Simulation summary

## Ca2Nb2O7 (No. 12)
r2SCAN meta-GGA results
remark: doubtful
directionally averaged hole effective mass (harmonic mean): 1.921 m0